MgIr2Si [P4/mmm] by r2SCAN => magnetic moment 0.00 μB per atom
hexagonal Ti2Ge(10-12) surface [#194] by r2SCAN => work function 4.05 eV
hexagonal Zr5Sb3P [#193] by r2SCAN => density 7.49 g/cm³, energy above competing phases 19 meV/atom, cohesive energy 5.40 eV/atom, states at Fermi level 0.66 per eV per atom
orthorhombic VMgLiO4 [#63] by r2SCAN => density 3.24 g/cm³, energy above competing phases -5 meV/atom, cohesive energy 5.50 eV/atom
orthorhombic LuNaCl4 [#60] by r2SCAN => bulk modulus 19 GPa
monoclinic U2Y3O10 [#12] by r2SCAN+U => bulk modulus 194 GPa
trigonal MnCl2 [#164] by r2SCAN => shear modulus 9 GPa, Young's modulus 22 GPa
CF-type Al2CaO4, interstitial Ca (Ca_i) by r2SCAN, against HSE06's band edges => defect's donor level, below the conduction-band bottom 0.99 eV, defect's deepest level, from the nearer band edge 1.72 eV
Ca3Sn2O7 [Cmc21] by r2SCAN => formation energy -2.61 eV per atom
monoclinic LaSrN2 [#12] by r2SCAN => density 5.32 g/cm³, energy above competing phases 43 meV/atom, cohesive energy 4.89 eV/atom, states at Fermi level 0.20 per eV per atom
triclinic FeBe35Se36 [#1] by r2SCAN => shear modulus 36 GPa, Young's modulus 87 GPa
trigonal SnMnTeO6(01-11) surface [#150] by r2SCAN => ionization energy 5.79 eV